* Mo16Mg8O55Te in P1: HSEsol calculated electronic band gap 2.67 eV
* Cu4Bi4O4S5 in P4/mmm: r²SCAN+rVV10 calculated electronic band gap 0.00 eV